Compound & Case & Theory & Remark & ¹⁷O C_Q [MHz] \\
\hline
glassy InGaZnO$_4$ & O atom (bonded to 2 In and 2 Zn; 3.16 Å from the defect) at an O vacancy (charge 0; the missing O was bonded to 3 In and 1 Zn; nearest metals In at 1.5 Å, In at 2.0 Å, In at 2.4 Å, Zn at 2.5 Å and Zn at 3.1 Å) & LAK on r²SCAN geometries & such values missed their lab check; a learned potential made the glass & 3.57 \\